| formula | space group | functional | result |
|---|---|---|---|
| NH4NaLi2Lu3Be2F17 | R3 | r²SCAN | theoretical density 4.67 g/cc; E_hull (compound itself excluded from the hull) 76 meV/atom; cohesive energy 5.01 eV per atom |
| orthorhombic Co2Si(100)/cubic BN(100) interface | - | r²SCAN+rVV10 | shortest interatomic distance across the interface 1.92 angstrom; interface dipole (ID) -0.733 eV |
| Fe(110) on a TiO2-terminated SrTiO3(001) substrate | - | r²SCAN+rVV10 with HSE06 band edges | barrier height Φ_Bn 0.288 eV |
| YOs4Si2 | P42/mnm | r²SCAN | bulk modulus B_0 257 GPa |